We ran PET-OMat-S (machine-learned potential) on Al$_{2}$PtCo$_{3}$Ir$_{2}$ (space group Pmmm) (ε$_{biax}$ = +1% in the (001) plane) and found that its total energy per atom referenced to zero strain is 1.699 meV/atom and its ⟨σ$_{∥}$⟩ (tension positive) is 1.992 GPa. We ran HSE on Ir2CoPdSi2 (space group P3m1) (-1% biaxial strain in the (0001) plane) (remark: doubtful) and found that its total energy per atom referenced to zero strain is 3.496 meV/atom and its ⟨σ$_{∥}$⟩ (tension positive) is -4.091 GPa. We ran MACE-MPA-0 (machine-learned potential) on Ta5NbMo6 (space group Immm) (-3% biaxial strain in the (100) plane) and found that its total energy per atom referenced to zero strain is 34.61 meV/atom and its ⟨σ$_{∥}$⟩ (tension positive) is -11.75 GPa. When indium(III) oxide (In$_{2}$O$_{3}$) (space group C2/m) (ε$_{biax}$ = -3% in the (001) plane) is calculated with r²SCAN, the total energy per atom referenced to zero strain is 22.07 meV/atom and the ⟨σ$_{∥}$⟩ (tension positive) is -9.729 GPa. When AlAu$_{2}$Zr (space group P6$_{3}$/mmc) (ε$_{biax}$ = -1.6% in the (0001) plane) is calculated with EAM (force field), the total energy per atom referenced to zero strain is 4.075 meV/atom and the ⟨σ$_{∥}$⟩ (tension positive) is -2.006 GPa. We ran r²SCAN on Lu$_{2}$Ba$_{2}$O$_{5}$ (space group Ima2) ((100) biaxial strain, ε$_{∥}$ = +1.5%, ε$_{⊥}$ = 0) and found that its total energy per atom referenced to zero strain is 4.164 meV/atom and its ⟨σ$_{∥}$⟩ (tension positive) is 2.854 GPa. We ran rVV10 on C$_{3}$H$_{6}$N$_{8}$ (space group P$\bar{1}$) ((001) biaxial strain, ε$_{∥}$ = +2%, ε$_{⊥}$ = 0) and found that its total energy per atom referenced to zero strain is 1.135 meV/atom and its ⟨σ$_{∥}$⟩ (tension positive) is 1.010 GPa. When AlZnLa (space group P6$_{3}$mc) (sheared by +1.12% between the [11$\bar{2}$0] and [1$\bar{1}$00] axes) is calculated with PET-OMat-S (machine-learned potential), the total energy per atom referenced to zero strain is 0.334 meV/atom and the τ$_{shear}$ is 0.396 GPa. When VPt2Al4 (space group R-3m) (+3% uniaxial strain along [1-100]) is calculated with SevenNet-l3i5 (machine-learned potential) (remark: not the ground state), the total energy per atom referenced to zero strain is 4.733 meV/atom and the uniaxial tensile stress (negative in compression) is 3.170 GPa. We ran PET-OMat-S (machine-learned potential) on Mo$_{7}$W$_{5}$ (space group P2/m) (ε$_{biax}$ = -2% in the (001) plane) and found that its total energy per atom referenced to zero strain is 18.61 meV/atom and its ⟨σ$_{∥}$⟩ (tension positive) is -9.523 GPa. When VLuNO (space group P4/mmm) ((001) biaxial strain, ε$_{∥}$ = +4.5%, ε$_{⊥}$ = 0) is calculated with PET-OMat-S (machine-learned potential), the total energy per atom referenced to zero strain is 56.02 meV/atom and the ⟨σ$_{∥}$⟩ (tension positive) is 14.55 GPa. When CdZnSSe (space group P63mc) (+1% biaxial strain in the (10-10) plane) is calculated with Stillinger-Weber (force field), the total energy per atom referenced to zero strain is 1.989 meV/atom and the ⟨σ$_{∥}$⟩ (tension positive) is 1.345 GPa. We ran BEEF-vdW on TiCu$_{2}$SeTe$_{2}$ (space group Cmc2$_{1}$) (uniaxial strain ∥ [010]: -1%) (remark: doubtful: the cells may be in different spin or electronic states, so their differences needn't come from the stated change) and found that its total energy per atom referenced to zero strain is 1.955 meV/atom and its uniaxial tensile stress (negative in compression) is -0.254 GPa. When Mo$_{3}$Ti (space group R$\bar{3}$m) (ε$_{biax}$ = -1.5% in the (11$\bar{2}$0) plane) is calculated with EAM (force field), the total energy per atom referenced to zero strain is 8.902 meV/atom and the ⟨σ$_{∥}$⟩ (tension positive) is -6.115 GPa. We ran rigid-ion Morse (force field) on magnesium orthostannate (Mg$_{2}$SnO$_{4}$) (space group C2/m) (uniaxial strain ∥ [100]: -0.75%) and found that its total energy per atom referenced to zero strain is 0.312 meV/atom and its uniaxial tensile stress (negative in compression) is -1.169 GPa. When eta2-AlCu (space group C2/m) (+2.25% biaxial strain in the (001) plane) is calculated with EAM (force field), the total energy per atom referenced to zero strain is 10.34 meV/atom and the ⟨σ$_{∥}$⟩ (tension positive) is 5.158 GPa.